Simulation summary

[optB88-vdW] InAl3P3As in Pmm2, orthorhombic, neutral missing P atom (v(P)) (site 3 of 3), 64-site supercell, all Δμ = 0 relative to the elemental phases (remark: doubtful: it includes the strain energy of another functional's geometry): formation energy = 4.24 eV
[r²SCAN+D3(BJ)] BaTiF5 in C2/c, neutral F vacancy (site 1 of 3), 42-atom cell, from the pure elements: formation energy = 6.43 eV
[HSE06] Nb14VPt in P4/mmm, tetragonal, neutral missing Nb atom (Va(Nb)) (site 3 of 5), 32-site supercell, all Δμ = 0 relative to the elemental phases (remark: doubtful: it includes the strain energy of another functional's geometry): formation energy = 2.04 eV
[r²SCAN] Mn5PtNi6 in Pmmm, orthorhombic, neutral missing Ni atom (v(Ni)) (next to 8 Mn and 4 Ni), 24-site supercell, all Δμ = 0 relative to the elemental phases (remark: doubtful: it relaxed to a cell whose proportions differ from the given one's by over 8%): formation energy = 1.84 eV
[r²SCAN] Ga7P2As2Sb3 in Cm, monoclinic, neutral Ga-on-Sb antisite (Ga(Sb)) (site 2 of 3), 28-site supercell, all Δμ = 0 relative to the elemental phases (remark: doubtful): formation energy = 1.18 eV
[HSE06] Ta2RuCoSi2 in R-3m, neutral Ru interstitial, 24-atom cell, from the pure elements (remark: doubtful: it includes the strain energy of another functional's geometry): formation energy = -2.92 eV
[PBEsol] TiNb2WC2 in Pm, monoclinic, neutral missing W atom (v(W)) (site 2 of 2), 24-site supercell, all Δμ = 0 relative to the elemental phases: formation energy = 4.68 eV
[PBEsol] LiLa2FeO6 in R-3, neutral Fe-on-La antisite, 40-atom cell, from the pure elements (remark: not the ground state): formation energy = 8.07 eV
[PBEsol] PtAgCuAl3 in Pmm2, neutral Pt-on-Ag antisite, 24-atom cell, from the pure elements: formation energy = -0.85 eV
[r²SCAN+D3(BJ)] In3Ga3AlSb7 in Cm, monoclinic, neutral In self-interstitial (In(i)), 42-site supercell, all Δμ = 0 relative to the elemental phases (remark: doubtful): formation energy = 1.83 eV
[PBEsol] Ta6NbMo in Cmmm, orthorhombic, neutral C at an interstitial site (C(i)), 32-site supercell, all Δμ = 0 relative to the elemental phases: formation energy = -0.98 eV
[r²SCAN+SOC] SnGe3 in R-3m, neutral Ge-on-Sn antisite, 32-atom cell, Ge-rich: formation energy = 0.15 eV
[PET-OMat-S (machine-learned potential)] MoIr2Co in Cmcm, orthorhombic, neutral Ir-on-Mo antisite (Ir(Mo)), 32-site supercell, all Δμ = 0 relative to the elemental phases: formation energy = 1.52 eV
[MS0] V3Ru in Fm-3m, cubic, neutral missing vanadium atom (Va(V)) (next to 8 V), supercell size: 32 atoms, chemical potential limit: Ru-rich (remark: doubtful: it includes the strain energy of another functional's geometry): formation energy = 1.98 eV
[r²SCAN+SOC] Zr4Ru5Ga in P4/mmm, neutral Zr-on-Ru antisite (site 1 of 3), 40-atom cell, from the pure elements (remark: doubtful: it includes the strain energy of another functional's geometry): formation energy = 3.17 eV
[r²SCAN] Mg2CoWO6 in R3, rhombohedral, neutral Li at an interstitial site (Li(i)), 40-site supercell, all Δμ = 0 relative to the elemental phases: formation energy = -0.48 eV